| Formula | Case | Method | Remark | Harmonic wavenumber (intensity-weighted mean) [cm-1] |
|---|---|---|---|---|
| a-SiO2 with 4.1 surface OH sites per nm² | band of the bend of OH bonded to Si (mixed with the Si-O stretch of OH bonded to Si; motion of the slab's own bonds; the 3rd highest in wavenumber of 3 such; 2 modes per cell) at the reacting site before the step O-H* + SiH3(NiPr2) → O-SiH3* + HNiPr2, 1.5 nm² surface cell | rev-vdW-DF2 | such values missed their lab check in r2SCAN+rVV10; one small patch, and a learned potential made the glass | 846 |